DD-PBE0 on HSE06 geometries gives a defect pair of F on the O site and Nb on the Hf site in baddeleyite-type hafnium oxide (defect charge 0, spin quantum number 1, O lattice site coordinated to 3 Hf, ⟨d⟩ = 2.08 Å, point symmetry approx. C1) a total spin population on the F atoms of 0.06 electrons, a total spin population on the Hf atoms of 0.07 electrons, a total spin population on the Nb atoms of 1.51 electrons and a total spin population on the O atoms of 0.36 electrons.
r2SCAN on HSE06 geometries gives a defect pair of F on the O site and F on the O site in ordered Hf0.5Zr0.5O2 (Pc) (polar orthorhombic phase, Hf, Zr alternating by (001) plane, charge -1, spin 1/2, O site (1 Hf, 2 Zr, mean 2.11 Å) plus O site (1 Hf, 2 Zr, mean 2.11 Å), approx. C1 symmetry) (remark: this charge is never the stable one) a total spin population on the F atoms of 0.10 electrons, a total spin population on the Hf atoms of 0.07 electrons, a total spin population on the O atoms of 0.21 electrons and a total spin population on the Zr atoms of 0.62 electrons.